First-principles data

cubic AgCr4HgSe8 (F-43m), noncollinear tetrahedral spin configuration | DFT-PBEsol | magnetic moment 0.00 μB/atom
rhombohedral Fe6Ge4Sc (R-3m), ferromagnetic alignment | DFT-PBEsol | magnetic moment 0.90 μB/atom